Simulation summary

When the step along [010] on the Al-ended (100) surface of cubic NiAl (space group Pm-3m, cubic) (unreconstructed, one layer high, from the vicinal (401) surface with terraces 11.4 Å wide, second lowest-energy edge termination in PBEsol at midway chemical potentials, whose least coordinated atom is Al with 6 neighbours, with 0.5 more Al atoms per period than the crystal and its terraces would have) is calculated with GGA-PBEsol, the number of missing neighbors within 2.98 Å per step period, in excess of those of the terraces is 6, the translational period parallel to the ledge is 2.86 angstrom and the height of the surface step is 2.86 angstrom.
We ran r2SCAN meta-GGA on an O atom (bonded to 2 In and 1 Ga; 2.86 Å from the defect) at an O vacancy holding two H (charge +2; as one H on metal and a hydroxyl; the missing O was bonded to 3 In and 1 Zn; nearest metals Zn at 1.7 Å, In at 2.2 Å, In at 2.3 Å, In at 2.5 Å and Zn at 3.0 Å) in amorphous InGaZnO4 (remark: such values missed their lab check; a learned potential made the glass) and found that its ¹⁷O C_Q is 5.79 MHz and its EFG asymmetry parameter η is 0.44.
When the first transition state in the aqueous cleavage of the Si-Br bond of Si(SiH3)3-Br (a cluster model of silicon after a halogen's etch) by HF (2 further explicit waters, etchant at 1 mol/L, associative path; at this point: Si-F forms and H transfer) is calculated with ωB97M-V/SMD//B3LYP-D4, the Wiberg bond index of the Si–Br bond to the leaving group is 0.66, the net atomic charge of the silicon centre from intrinsic atomic orbitals is 0.22 e, the IAO charge on the leaving Br is -0.46 e and the bond order (Wiberg) of the nascent Si–F bond is 0.15.
When the reaction GeH4(g) → GeH3* + H* (dissociative adsorption; GeH3 goes to the Si atom and H to the Ge atom) at two bonded surface atoms (bare Si and bare Ge) on Si(110) surface with its remaining dangling bonds terminated by H (1.25 nm² cell) is calculated with HSE06-D3(BJ)//r²SCAN+rVV10 (remark: r2SCAN+rVV10 missed its lab check on barriers; a lower path may exist; one fragment hasn't reached its own site; other bonds change too), the activation energy for the back reaction is 0.98 eV.
When an O atom (neighbours Zn at 2.00 Å (which has 4 O), In at 2.09 Å (5 O), In at 2.20 Å (5 O), In at 2.45 Å (6 O); 2.23 Å from the defect) at an O vacancy (charge +2; the missing O was bonded to 2 In, 1 Ga and 1 Zn; nearest metals Zn at 2.0 Å, In at 2.3 Å, In at 2.4 Å, Ga at 2.5 Å and Ga at 2.7 Å) in amorphous In-Ga-Zn oxide (In:Ga:Zn = 4:2:3) is calculated with r²SCAN with a full core hole (remark: such values missed their lab check; a learned potential made the glass), the O K-edge onset energy relative to that of the same atom in the defect-free cell is 0.05 eV and the O K-edge absorption centroid shift relative to the same atom without the defect is -0.16 eV.
We ran GGA-PBEsol on B20 RhGe (r2SCAN structure) and found that its average Fermi velocity is 3.44 ×10⁵ m/s.
We ran PBEsol ΔSCF on r²SCAN+rVV10 geometries on a C atom (in C9H24HfN3; bonded to 3 H and C; one of 3 alike) of the adsorbed product of the step O-H* + Hf(NEtMe)4 → O-Hf(NEtMe)3* + HNEtMe on (-111)-oriented monoclinic HfO2 after surface hydroxylation (2.3 × 10¹⁴ terminal and 2.3 × 10¹⁴ bridging OH groups/cm²) (coverage 0.76 per nm²) (remark: its lab check passed, but had no case like this; the product may have lower forms) and found that its C 1s core-level binding energy (CLBE, from the surface's pre-adsorption vacuum level, aligned to one measured peak) is 289.96 eV.
When a surface Si atom (bonded to 4 Si, and to Si of the adsorbate; 1.7 Å below the adsorbate-free surface's top heavy atom) beside reacted SiCl2 (split into ClSi (on Si) and Cl (on Si)) on clean (100) surface of silicon with p(2×2) ordering of buckled dimers (coverage 0.85 per nm²) is calculated with r²SCAN on r²SCAN+rVV10 geometries (remark: other products may be lower), the net Bader charge of the silicon atom in the ground state is -0.37 e and the Si Bader charge (core-hole state, incl. hole charge) is -1.41 e.
We ran B2GP-PLYP-D3(BJ)//ωB97X-D3(BJ) on the gas-phase dissociative electron attachment e⁻ + FeCp(SiH3)(CO)2 → Fe(SiH3)(CO)2⁻ + Cp (remark: not checked against measurements; the double hybrid and the other functionals disagree) and found that its thermochemical threshold Eth(0 K) is 4.09 eV.
We ran r²SCAN-D4//ωB97X-D3(BJ) on the gas-phase dissociation GeH2(tBu) → GeH(tBu) + H (remark: not checked against measurements) and found that its bond dissociation energy (BDE) at 0 K is 2.58 eV.
When gaseous ScCl2(NEt2) is calculated with PBE0-D3(BJ), the dipole moment is 4.54 D, the HOMO level is -6.60 eV, the calculated HOMO-LUMO energy gap is 4.84 eV, the zero-point energy (ZPE) is 368.0 kJ/mol, the S° at T = 298 K is 454 J/(mol K) and the harmonic wavenumber of the strongest infrared band is 453 cm⁻¹.
When the gas-phase reaction Ga(NHMe)3 → GaH(NHMe)2 + HN=CH2 is calculated with ωB97M-V//PBE0-D3(BJ) (remark: not checked against measurements), the single-step barrier height in enthalpy at 298 K is 197.6 kJ/mol, the activation Gibbs energy ΔG‡ at 298 K and 1 bar for a single step is 204 kJ/mol, the activation Gibbs energy ΔG‡ at 500 K and 1 bar for a single step is 206 kJ/mol and the activation Gibbs energy ΔG‡ at 700 K and 1 bar for a single step is 208 kJ/mol.
When thermally activated (plasma-free) ALD of IrAl on IrAl(110) exposing both Al and Ir, exposures in the order IrCl(CO)3, Al(CH3)3, H2 (doses: 10 Pa for 2 s then 100 Pa for 10 s then 100 Pa for 10 s, with 5 s purges) is calculated with a mean-field microkinetic model on rev-vdW-DF2 (worse than guessing on published processes) (remark: this model missed its lab check; growth from the precursor alone may be false; the model has no sink for the precursor's carbon, so any that stays limits growth; saturation is unsure, as dense layers rebuild the surface; unlimited, CVD-like growth from an endless supply of gas; the amount may depend on the film's assumed reach), the net Al loading per cycle at T = 400 °C is 120 atoms/nm² and the net Ir loading per cycle at T = 400 °C is 160 atoms/nm².
When N on O's site in amorphous In-Ga-Zn oxide (In:Ga:Zn = 3:1:1) (at an O site originally bonded to In at 2.03 Å, In at 2.06 Å, In at 2.09 Å, Fermi level at the conduction band minimum, against ½N2 and ½O2) is calculated with HSE06 (relaxed in HSE06) (remark: a learned potential made the glass; not checked against measurements, and a related check on crystals missed; one site in one model), the defect formation energy E^f[X^q] for q = +1 is 4.90 eV, the defect formation energy E^f[X^q] for q = 0 is 4.75 eV and the defect formation energy E^f[X^q] for q = -1 is 4.45 eV.
We ran a collision-limit estimate on r²SCAN-D4//PBE0-D3(BJ) on the gas-phase reaction AlMe2I → AlMe2 + I (remark: not checked against measurements) and found that its log10 of an upper bound on the high-pressure rate constant in s⁻¹ at 200 °C is -22.8, its log10 of an upper bound on the high-pressure rate constant in s⁻¹ at 300 °C is -16.0 and its log10 of an upper bound on the high-pressure rate constant in s⁻¹ at 400 °C is -11.2.
When tetragonal LaIrGe3 (space group I4mm, tetragonal) (r2SCAN structure) is calculated with GGA-PBEsol, the Sharvin conductance per unit area through the (001) plane is 0.377 ×10¹⁵ S/m², the Sharvin conductance per unit area through the (100) plane is 0.318 ×10¹⁵ S/m², the Sharvin conductance per unit area through the (110) plane is 0.313 ×10¹⁵ S/m², the Sharvin conductance per unit area through the (101) plane is 0.340 ×10¹⁵ S/m² and the Sharvin conductance per unit area through the (111) plane is 0.323 ×10¹⁵ S/m².
When an additional F atom in a-WSi2 (in one cell, at the most stable site, with nearby atoms Si 1.64, Si 2.47, Si 2.76 Å away, without zero-point energy) is calculated with RPBE on rescaled r²SCAN geometries (remark: not checked against measurements; a most stable site has a host atom moved to another place, and a lower one may have been missed; a learned potential made the glass), the E_sol (most stable site, per atom, vs. F2 gas) is -2.27 eV.
We ran r²SCAN+rVV10 on a shorted capacitor of polar (Pca21) Hf0.5Zr0.5O2 (001) between RuAl(110) electrodes (8 cation planes thick, ordered alloy, CsCl-type RuAl strained to fit the film, abrupt single-domain model, polarization counted from cubic fluorite) (remark: not checked against measurements) and found that its mid-film out-of-plane polarization as a fraction of the bulk value is 100 %.
When a t-Hf0.5Zr0.5O2 (001) slab in vacuum (P42/nmc, 6 cation layers) (indexed on a 3.6 × 3.6 × 5.2 Å cell, Hf and Zr in alternate planes, with 1 × (O replaced by NH) on each face per 26 Å² cell) is calculated with r²SCAN+rVV10 (remark: not checked against measurements), the distance between cation planes 1 and 2, counting inward from the surface (average of top and bottom faces) is 2.604 angstrom, the distance between cation planes 2 and 3, counting inward from the surface (average of top and bottom faces) is 2.609 angstrom and the distance between cation planes 3 and 4, counting inward from the surface (average of top and bottom faces) is 2.603 angstrom.
We ran r2SCAN meta-GGA on Ge diffusion by exchange with a vacancy in tetragonal TiAl3 (space group I4/mmm, tetragonal) (on Al's site, paired with a vacancy of Al) and found that its germanium Bader net charge in the minimum-energy state is -1.66 e, its magnetic moment of the germanium atom in the minimum-energy configuration is 0.0 μB, its relaxation volume in the lowest-energy state is -3.9 Å³, its shortest Ge-Al distance in the lowest-energy state is 2.68 angstrom and its shortest Ge-Ti distance in the lowest-energy state is 2.81 angstrom.
We ran harmonic transition-state theory on rev-vdW-DF2 on CH3O(ads) → CH3(ads) + O(ads) on Si-terminated NbSi2(10-12) (remark: this method missed its lab check on barriers; the surface itself rearranges; a structure isn't fully relaxed) and found that its log10 kb (s⁻¹ per site, unit coverages) at 300 °C is -8.9.
We ran r²SCAN on HSE06 geometries on a Cu_{Si} center in 4H-SiC (4H polytype, charge -2, spin 1/2, on the hexagonal site of Si, about Cs symmetry, nucleus: C with 4 Si at 1.88 to 1.91 Å, 4.75 Å from the atom with the most spin, mean of 2 alike) (remark: in a test radical the isotropic part was over 25% off the all-electron value) and found that its carbon-13 contact hyperfine coupling is 13.4 MHz and its ¹³C anisotropic hyperfine parameter b (A∥ = a + 2b) is 4.66 MHz.
We ran ωB97M-V//r²SCAN+rVV10 on the reaction O-H* + SiMe2(NMe2)2 → O-SiMe2(NMe2)* + HNMe2 (first ligand exchange) on amorphous SiO2 with 4.1 OH per nm² (1.45 nm² cell) (remark: r2SCAN+rVV10 missed its lab check on barriers; a higher saddle may lie on the way; one patch of a glass that a learned potential made; other bonds change too; the saddle covers only a later part of the step) and found that its Eb,rev referenced to the adsorbed products is 1.10 eV and its overall energy barrier including desorption (largest rise from any state to a later one) is 0.97 eV.
We ran B2GP-PLYP-D3(BJ)//ωB97X-D3(BJ) on gaseous Rh(hfac)(CO) (name: carbonyl(hexafluoroacetylacetonato)rhodium) and found that its Eel(S = 1) − Eel(S = 0) is 0.44 eV.